Crystal; Symmetry; Case; Functional; Result
orthorhombic Ta-V-Ir-Co compound TaV3Ir2Co4; Cmmm; -; GGA-PBEsol; mean atomic volume 12.3 Å^3/atom
trigonal Cd5ZnS3Se3; P3m1; (10-10) in-plane biaxial strain of -1.5%; Stillinger-Weber (force field); "strain energy 4.486 meV/atom; half-trace of the in-plane stress tensor (compression negative) -1.921 GPa"
monoclinic Ir-Pt-Cu compound Ir2Pt2Cu3; C2/m; -; GGA-PBEsol; Debye temperature (elastic) 323.9 K
monoclinic C10H8N2S2; P2_1/c; P = 3 GPa; HSE06+D3; "a 8.020 Å; b-axis length 6.241 Å; c lattice constant 8.947 Å; density 1.785 g/cc; mean nearest-neighbor separation 1.233 Å; shortest bond length from S to its first coordination sphere 1.713 Å"
monoclinic Al-Ni compound AlNi; C2/m; -; r²SCAN; N(E) within ~0.2 eV of EF 0.375 states/eV per atom
Ag2SnCl6; R-3; -3% biaxial strain in the (0001) plane; rev-vdW-DF2; "strain energy 9.087 meV/atom; half-trace of the in-plane stress tensor (compression negative) -1.926 GPa"
rhombohedral Ag-In compound Ag4In; R-3m; -; r²SCAN; B0 85 GPa
tetragonal Zn-Ga compound ZnGa3; P4/mmm; +1.5% uniaxial deformation along [110]; HSE; "N(E) within ~0.2 eV of EF 0.331 states/eV per atom; mean Fermi speed 14.36 10⁵ m/s"
trigonal Nb-Mo-Ni compound Nb4Mo3Ni2; P-3m1; -1.5% uniaxial deformation along [1-100]; r²SCAN; mean atomic volume 15.6 Å^3/atom
rhombohedral Ru-Co-Ag compound RuCo3Ag; R3m; -; BEEF-vdW; total magnetic moment per atom 1.03 μB per atom
tetragonal titanium niobium gallium arsenide (TiNbGa2As2); P4mm; -; GGA-PBEsol; wavenumber of the lowest-lying optical phonon at the Brillouin zone centre (negative if imaginary) 86.64 cm⁻¹
orthorhombic tantalum cobalt phosphide (TaCoP); Pnma; -; GGA-PBEsol; E_f -0.94 eV/atom